Simulation summary

We ran r2SCAN on Sn3Mn5Zr2 (space group R3m, #160) and found that its E_form is -0.15 eV per atom.